First-principles data

bixbyite In2O3, Zn on the In site (Zn(In)), charge +1, spin 1, on the In site with 6 O at a mean 2.19 Å, about C2 symmetry
functional: DD-PBE0 on HSE06 geometries
remark: a lower, rearranged state exists
total spin population on the In atoms: -0.05 electrons
total spin population on the O atoms: 2.04 electrons
total spin population on the Zn atoms: 0.01 electrons